When NbAu4Zn3 in P4/mmm is calculated with DFT (r2SCAN), the bulk modulus is 148 GPa.
We ran DFT (r2SCAN) on cubic HfP2O7 in Pa-3 and found that its bulk modulus is 141 GPa.